Calculated properties

* Au5Li4 [I4/mmm, No. 139]: GAM E_form -0.20 eV atom⁻¹